DFT results

Crystal; Symmetry; Functional; Result
ThSrNa2Te4; #10; r2SCAN+rVV10; "mean Bader basin volume (Na) 10.4 Å³; mean Bader basin volume (Sr) 20.0 Å³; mean Bader basin volume (Th) 24.2 Å³; mean Bader basin volume (Te) 51.7 Å³"
Ga2Na2Te3S; #5; r2SCAN+rVV10; "mean Bader basin volume (Na) 10.9 Å³; mean Bader basin volume (Ga) 16.3 Å³; mean Bader basin volume (Te) 49.4 Å³; mean Bader basin volume (S) 35.5 Å³"
BiP2O6; #63; r2SCAN meta-GGA; "mean Bader basin volume (Bi) 22.1 Å³; mean Bader basin volume (P) 2.9 Å³; mean Bader basin volume (O) 16.3 Å³"
Lu(CO3)(OH); #19; r2SCAN meta-GGA; "mean Bader basin volume (Lu) 11.6 Å³; mean Bader basin volume (H) 2.4 Å³; mean Bader basin volume (C) 2.8 Å³; mean Bader basin volume (O) 13.2 Å³"
GeNb3P6O24; #146; r2SCAN meta-GGA; "mean Bader basin volume (Ge) 5.7 Å³; mean Bader basin volume (Nb) 9.3 Å³; mean Bader basin volume (P) 2.7 Å³; mean Bader basin volume (O) 16.1 Å³"
Bi3La8As3; #5; r2SCAN+rVV10; "mean Bader basin volume (La) 25.5 Å³; mean Bader basin volume (Bi) 41.9 Å³; mean Bader basin volume (As) 33.9 Å³"
Nb4S9Br8; #107; r2SCAN+rVV10; "mean Bader basin volume (Nb) 12.0 Å³; mean Bader basin volume (S) 24.7 Å³; mean Bader basin volume (Br) 36.8 Å³"
Cu12Ni5La2; #166; r2SCAN meta-GGA; "mean Bader basin volume (La) 19.9 Å³; mean Bader basin volume (Ni) 12.1 Å³; mean Bader basin volume (Cu) 13.1 Å³"